Simulation summary

With GGA-PBEsol, we obtain for a neutral selenium-site vacancy (site 4 of 8) in HfZrTi2Se8 (Pm) (24 atoms per supercell) (remark: doubtful) a net spin moment of the cell of 0.102 μB and a largest spin moment on one atom of 0.135 μB.
Calculations on a zinc substitutional on indium (site 2 of 3) in In3Ga5N8 (P3m1) (16.7% Zn doping) with PBEsol+D3 (remark: doubtful) yield a net spin moment of the cell of 0.207 μB and a largest spin moment on one atom of 0.062 μB.
Calculations on a nitrogen substitutional on oxygen (next to 2 Co and 1 Ga) in Na2CoGaO4 (C2/m) (1 out of 16) with r²SCAN yield a net spin moment of the cell of 2.942 μB and a largest spin moment on one atom of 1.676 μB.
With optB88-vdW, we obtain for a silicon substitutional on boron in cristobalite-like boron orthophosphate (1 out of 5) a net spin moment of the cell of 1 μB and a largest spin moment on one atom of 0.394 μB.
Calculations on a neutral gallium-site vacancy (site 2 of 2) in InGaN2 (P3m1) (32 atoms per supercell) with GGA-PBE yield a net spin moment of the cell of 2.916 μB and a largest spin moment on one atom of 0.805 μB.
With GGA-PBE, we obtain for Hg substituting for Li (site 1 of 2) in Li2TaNbO6 (R3) (1 in 8) (remark: doubtful) a net spin moment of the cell of 0.464 μB and a largest spin moment on one atom of 0.126 μB.
Calculations on a bismuth substitutional on titanium (site 2 of 2) in HfTi3O8 (Immm) (1 out of 9) with r²SCAN (remark: doubtful) yield a net spin moment of the cell of 0.334 μB and a largest spin moment on one atom of 0.066 μB.
Calculations on an antimony substitutional on selenium in Mo2S3Se (Pmm2) (1 out of 4) with LDA (remark: doubtful: the moment doesn't fit the electron count, so bands are partly filled on this k-mesh) yield a net spin moment of the cell of 0.691 μB and a largest spin moment on one atom of 0.159 μB.